Computed values

formula	symmetry	method	450 nm reflectance [%]	550 nm reflectance [%]	633 nm reflectance [%]	650 nm reflectance [%]
CaAu4Zn2Al	R-3m, rhombohedral	r²SCAN	69	65	72	73